Task: estimate the r2SCAN+rVV10 result for 1L-α-In2Se3 (octahedral In down) on a Co(0001) electrode (remark: the sheet didn't stay whole).
Answer: Wad (unrelaxed) 2.10 J m-2, height of the monolayer above the substrate surface 2.11 Å, WF of the contact 5.13 eV and vacuum level shift on adding the 2D layer -0.632 eV